Within HSE06 on r²SCAN geometries, an O atom (bonded to 1 In and 2 Ga; 2.56 Å from the defect) at an O vacancy (charge +2; the missing O was bonded to 1 In, 1 Ga and 2 Zn; nearest metals In at 2.2 Å, Zn at 2.3 Å, Ga at 2.5 Å, Zn at 2.6 Å and In at 3.6 Å) in a-InGaZnO (In:Ga:Zn = 3:2:1) (remark: such values missed their lab check; a learned potential made the glass; includes a lasting rearrangement of the glass) is found to have a ¹⁷O NMR quadrupolar coupling parameter C_Q of -4.84 MHz.

Within DFT-r2SCAN, an O atom (neighbours Ga at 1.83 Å (which has 4 O), Ga at 1.90 Å (3 O), Zn at 2.09 Å (4 O); 2.79 Å from the defect) at interstitial H (charge -1; as H on metal; nearest metals Ga at 1.6 Å, Ga at 2.7 Å, Zn at 3.0 Å, Zn at 3.0 Å and Ga at 3.1 Å) in amorphous Ga-Zn-O with Ga:Zn = 2:1 (remark: such values missed their lab check; a learned potential made the glass; usually not the lowest form at this charge) is found to have a ¹⁷O NMR quadrupolar coupling parameter C_Q of 5.32 MHz and an electric field gradient asymmetry parameter of 0.75.

An O atom (bonded to 1 In and 2 Ga; 3.76 Å from the defect) at an O vacancy holding two H (charge +2; as one H on metal and a hydroxyl; the missing O was bonded to 2 In and 1 Ga; nearest metals Ga at 1.9 Å, In at 2.7 Å, Ga at 3.0 Å, Ga at 3.2 Å and In at 3.4 Å) in amorphous In-Ga-O with In:Ga = 1:2 was studied in HSE06 on r²SCAN geometries (remark: such values missed their lab check; a learned potential made the glass), where its ¹⁷O NMR quadrupolar coupling parameter C_Q equals 5.96 MHz.

An O atom (bonded to 2 In and 1 Ga at 1.88 to 2.12 Å) in amorphous In-Ga-O with In:Ga = 2:1 (melt-quench model no. 4, without defects) was studied in LAK on r²SCAN geometries (remark: such values missed their lab check; a learned potential made the glass), where its ¹⁷O NMR quadrupolar coupling parameter C_Q equals 3.30 MHz.

Within DFT-r2SCAN, an O atom (bonded to 1 Ga and 2 Zn; 2.97 Å from the defect) at an O vacancy (charge 0; the missing O was bonded to 2 Ga and 2 Zn; nearest metals Ga at 1.3 Å, Zn at 1.8 Å, Zn at 2.0 Å, Ga at 2.4 Å and Ga at 3.2 Å) in amorphous In-Ga-Zn oxide (In:Ga:Zn = 1:2:1) (remark: such values missed their lab check; a learned potential made the glass; includes a lasting rearrangement of the glass) is found to have a ¹⁷O NMR quadrupolar coupling parameter C_Q of 4.67 MHz and an electric field gradient asymmetry parameter of 0.72.

Within HSE06 on r²SCAN geometries, an O atom (bonded to 2 Ga and 1 Zn; 1.67 Å from the defect) at interstitial H (charge -1; as a hydroxyl; nearest metals Ga at 2.4 Å, Ga at 2.6 Å, Zn at 2.6 Å, Ga at 2.7 Å and Zn at 2.9 Å) in amorphous Ga-Zn-O with Ga:Zn = 5:1 (remark: such values missed their lab check; a learned potential made the glass; metals trap two of the electrons; includes a lasting rearrangement of the glass; the sign means little, as η is near 1) is found to have a ¹⁷O NMR quadrupolar coupling parameter C_Q of -3.87 MHz.